Calculated properties

r2SCAN ΔSCF on r2SCAN+rVV10 geometries predicts that an In atom (in CH3In; bonded to C, and to 3 O of the surface) of the adsorbed product of the step O-H* + O-InMe2* → (O)2InMe* + CH4 (earlier: InMe3 binds at O-H and loses Me as CH4) on hydroxylated wurtzite ZnO(0001) with a bridging OH density of 5.6 × 10¹⁴ cm⁻² (θ = 0.92 nm⁻²) (remark: not checked against measurements; the slab has an unscreened polarization field; the product may have lower forms) has a BE(In 3d5/2) − BE(In 3d5/2, In bonded to 3 C in gaseous InMe3) of -2.85 eV, an initial-state contribution to the In 3d5/2 core-level shift relative to In bonded to 3 C in gaseous InMe3 of -1.52 eV and a final-state relaxation contribution to the In 3d5/2 XPS shift relative to In bonded to 3 C in the gas-phase InMe3 molecule of -1.33 eV.
HSE06 ΔSCF on r2SCAN+rVV10 geometries gives a surface In atom (bonded to 5 O, and to N of the adsorbate; 1.7 Å below the adsorbate-free surface's top heavy atom; one of 3 alike) beside the adsorbed product of the step OH* + N2H4 → NHNH2* + H2O on hydroxylated bixbyite In2O3(111), with 3.4 bridging OH per nm² (coverage 0.56 per nm²) (remark: the product may have lower forms) an In 3d5/2 binding energy shift relative to the substrate peak of 0.33 eV.